Simulation summary

At the r2SCAN level, Cu₃Zn₂Al₂ in R3̄m shows a free-carrier plasma frequency of 8.17 eV, an rms Fermi velocity ⟨v_F²⟩^(1/2) of 11.6 ×10⁵ m/s, a ρλ of 8.74 ×10⁻¹⁶ Ω m², a minimum plasma frequency of 7.76 eV, a highest plasma frequency ωp in any direction of 8.37 eV and a ρ × λ (best axis) of 8.38 ×10⁻¹⁶ Ω m².
At the r2SCAN level, Cu12Zn3Ga in P4/mmm shows a CIE 1976 lightness of 87, a color coordinate a* of 5, a b* of 16 and a C*ab of 17.
At the r2SCAN level, Ba₂AgF₆ in Cmce shows a hole effective mass along [001] of 2.5 m₀ and a hole effective mass along the b axis of 2.7 m₀.
At the r²SCAN+rVV10 level, C₁₄H₉LaN₂O₁₀ in P1̄ shows an E_above_hull of 161 meV atom⁻¹, a cohesion energy of 5.57 eV per atom and a ρ_calc of 2.40 g/cm³.
According to r²SCAN+rVV10, C₂₀H₁₂MnN₂O₄ in C2/c has a ΔE to next VB (same spin) of 0.23 eV.
According to r2SCAN, calcium bismuth tantalate in C2/m has a rate of change of the band gap with pressure of 2.1 meV/GPa, a theoretical slope of Eg versus the natural logarithm of volume of -0.14 eV, a theoretical derivative of the smallest direct gap with respect to ln V of 0.94 eV and a bulk modulus under hydrostatic loading of 66.9 GPa.
At the r2SCAN level, β-mercury tetraborate shows a theoretical bandgap of 2.4 eV.
At the r2SCAN level, Sr2Pt2GaAl in Ibam shows a ρλ along the worst axis of 46.5 ×10⁻¹⁶ Ω m².
At the r2SCAN level, LaCo₂Ga₉ in P6/mmm shows an ε1 at 633 nm of 2.1 and an imaginary relative permittivity (2nk) at 633 nm of 36.
According to r2SCAN, ScNi₉Sn₂ in P4/mmm has a Sc 3d electron count per atom (filled states) of 2.1, an occupied Sc 3d band centre relative to EF of -2.51 eV, a Ni 3d electron count per atom (filled states) of 8.9, an occupied Ni 3d band centre relative to EF of -1.81 eV, a Sn 5s electron count per atom (filled states) of 1.5 and an occupied Sn 5s band centre relative to EF of -8.58 eV.
At the r2SCAN level, TlCoCrSe₃ in P2₁/m shows a ΔE to next VB (same spin) of 0.04 eV.
According to r²SCAN+U, Cu₂V₆O₁₅ in P1̄ has a C11 of 253 GPa, a C12 of 60.0 GPa, a C13 of 98.6 GPa, a C22 of 88.9 GPa, a C23 of 71.5 GPa and a C33 of 232 GPa.